Crystal & Space group & System & Theory & Vacuum work function [eV] \\
\hline
orthorhombic tantalum boride Ta5B6 & Cmmm & (010) facet, terminated by B over Ta, Ta, B and B & r2SCAN meta-GGA & 4.89 \\